| crystal | symmetry | case | theory | ordering temperature by the fit to orders in HSE06 [K] |
|---|---|---|---|---|
| MnF<sub>3</sub> | C2/c | transition: either | HSE06 fit to orders, Monte Carlo | 40 |